At the DFT-PBEsol level, Zr3NiO (space group Cmcm) (+0.75% biaxial strain in the (010) plane) shows an atomic volume of 16 Å^3/atom.